Computed values

When C2N2Te2 [P2_12_12_1] is calculated with MN12-SX, the computed direct band gap is 2.990 eV.
When LuZnPO [R-3m] is calculated with HSE06, the ΔEf is -1.96 eV/atom.
We ran optB86b-vdW on Hf3NbC2Si2 [P3m1] (+3% [1-100] uniaxial strain) and found that its DOS near EF (about ±0.2 eV) is 0.437 states/eV per atom.
When YScIn6 [P4/mmm] is calculated with r²SCAN, the DOS near EF (about ±0.2 eV) is 0.429 states/eV per atom.
We ran PBEsol on TiWInC [P63mc] and found that its V/N is 14.3 Å3/atom.
We ran r²SCAN on Al5InP2As4 [P3m1] (+1% [1-100] uniaxial strain) and found that its V/N is 23.0 Å3/atom.
When VS [P6_3mc] is calculated with vdW-DF-cx (remark: doubtful: it includes the strain energy of another functional's geometry), the relative energy vs. the Pnma polymorph is 565.1 meV/atom.
We ran HSEsol on Sc4CAs2 [I4/mmm] (lattice parameters set to Sc4CSb2 values) and found that its DOS near EF (about ±0.2 eV) is 0.732 states/eV per atom.
When Sr3In2SnGe [Imm2] is calculated with optB88-vdW (remark: doubtful: it includes the strain energy of another functional's geometry), the ΔEf is -0.64 eV/atom.
When PtNiGe2 [Pm] (biaxial ε∥ = +2.4%, (100) plane) is calculated with r²SCAN, the unit-cell edge length a is 5.857 Å, the length of lattice vector b is 3.667 Å, the unit cell dimension c is 11.36 Å, the density ρ is 10.87 g/cm³, the average nearest-neighbor distance is 2.415 Å and the d_min(Ge–first shell) is 2.371 Å.
When Cu3AsTe4 [I-42m] is calculated with SOGGA, the V/N is 25.5 Å3/atom.
We ran PBEsol on CdSb2 [I4_122] and found that its C33 is 64.22 GPa, its C44 is 23.66 GPa and its νH is 0.323.
We ran vdW-DF-C09 on Sn3Si2 [R-3m] (+2% biaxial strain in the (0001) plane) and found that its V/N is 30.0 Å3/atom.
When ordered Sn0.5Si2.5C [Pmm2] (+1.8% shear deformation between [010] and [100]) is calculated with HSE06, the DOS near EF (about ±0.2 eV) is 0.198 states/eV per atom.
When Pb3SeSI2 [Cm] is calculated with HSE06, the computed electronic band gap is 1.97 eV.
We ran r²SCAN on FeIrPdGa [F-43m] and found that its ΔEf is -0.34 eV/atom.